## surface reaction HCOOH_ads → CHOH_ads + O_ads on Mo(110) with 2.7 × 10¹⁴ cm⁻² of preadsorbed CH$_{2}$CHCH$_{2}$, simulation cell of 1.12 nm² in the surface plane
harmonic transition-state theory on optB88-vdW//rev-vdW-DF2 results
remark: the same calculation in rev-vdW-DF2 missed its lab check on clean surfaces' barriers; any barrier to entering the layer is left out
log10(s$_{r}$) at 300 °C, with s$_{r}$ the reactive sticking coefficient without blocking by the layer: 0.0

## surface reaction H$_{2}$O_ads → OH_ads + H_ads on Ru(0001) with 2.0 × 10¹⁴ cm⁻² of preadsorbed CH$_{2}$CHCHCH$_{2}$, simulation cell of 1.02 nm² in the surface plane
harmonic transition-state theory on optB88-vdW//rev-vdW-DF2 results
remark: the same calculation in rev-vdW-DF2 missed its lab check on clean surfaces' barriers; any barrier to entering the layer is left out
log10(s$_{r}$) at 300 °C, with s$_{r}$ the reactive sticking coefficient without blocking by the layer: -3.2

## reaction Ir(MeCp)(chd)* → Ir(cyclo[CH2CHCHCHCHCH])(MeCp)* + H* on Ir(111) precovered with 5.6 CO per nm², 1.61 nm² cell, chd: 1,3-cyclohexadiene
harmonic transition-state theory on rev-vdW-DF2 results
remark: this method missed its lab check on clean surfaces' barriers; any barrier to entering the layer is left out; may be too fast, as any rise to the separated fragments isn't counted
log10(s$_{r}$) at 300 °C, with s$_{r}$ the reactive sticking coefficient without blocking by the layer: 0.0

## reaction Rh(C2H4)2(Cp)* → Rh(C2H4)2* + (Cp)* on Rh(111) precovered with 3.8 NH per nm², simulation cell of 1.57 nm² in the surface plane
harmonic transition-state theory on optB88-vdW//rev-vdW-DF2 results
remark: the same calculation in rev-vdW-DF2 missed its lab check on clean surfaces' barriers; any barrier to entering the layer is left out; only an estimate, as no saddle converged; may be too fast, as any rise to the separated fragments isn't counted
log10(s$_{r}$) at 300 °C, with s$_{r}$ the reactive sticking coefficient without blocking by the layer: -4.3